DFT results

Task: estimate the PBE result for In2GaAlSb4 [P3m1].
Answer: formation energy from the elements -0.11 eV per atom

Task: estimate the PBEsol result for a sheet of BN (+2.25% biaxial strain in its plane).
Answer: E_vac − E_VBM 5.98 eV